Calculated properties

aqueous conversion of [ZrF(OH)2(H2O)4]⁺ (pentagonal bipyramidal, singlet) to [ZrF(OH)2(H2O)3]⁺ (octahedral, singlet), balanced with H2O(l) by PBE0-D3(BJ)/SMD//B3LYP-D4 with no outer waters (remark: not checked against measurements) → standard Gibbs energy change at 25 °C -17.5 kJ mol⁻¹